First-principles data

According to ωB97X-D3(BJ), gaseous RhH(CH2CHCH2)Cl(CO) has a permanent dipole moment of 5.54 D.
At the r2SCAN ΔSCF on r2SCAN+rVV10 geometries level, a surface Mo atom (bonded to 2 O and 10 Mo, and to N of the adsorbate; 1.0 Å below the adsorbate-free surface's top heavy atom) beside the adsorbed product of the step Ti(NMe2)4 → Ti(NMe2)3* + NMe2* on Mo(110), with half a layer of O in threefold hollows (2×1) (coverage 0.89 per nm²) (remark: its lab check passed, but had no case like this; the product may have lower forms) shows a Mo 3d5/2 core-level binding energy (CLBE, Fermi-level reference, aligned to one measured peak) of 228.39 eV, a ΔE_B(Mo 3d5/2) relative to the substrate line of 0.50 eV, an initial-state contribution to the Mo 3d5/2 core-level shift relative to the substrate peak of 0.55 eV and a final-state (screening) contribution to the Mo 3d5/2 binding energy shift from the substrate line of -0.05 eV.
At the PBEsol level, TiO2:Y (rutile, 2 Y_Ti + 1 V_O in 8 f.u.) (lowest arrangement found, (110) film at -2% biaxial strain, space group Cm, the ideal rutile cell's axes a ≤ b) (remark: not checked against measurements; for one orientation of the dopants; its symmetry isn't settled; undoped rutile TiO2 comes out much too soft; includes local shifts around the defects) shows an avg. Ti polar shift ∥ a of 0.090 Å, an average polar displacement of Ti along b of 0.087 Å and a mean Ti polar displacement along the c axis of 0.000 Å.
According to r2SCAN, the C_Al–Ge_Al complex in alpha-Al2O3 (R-3c) (charge +2, C3 symmetry, local vibrational mode: the highest of 2, 2-fold degenerate) (remark: its lab check passed, but had no case like this) has a harmonic vibrational frequency shift on substituting ¹³C for the defect's ¹²C of -41.0 cm-1.